Computed values

tetragonal Sr3Ta5O15 in P4/mbm, No. 127
functional: r2SCAN meta-GGA
volume: 13.3 Å³ per atom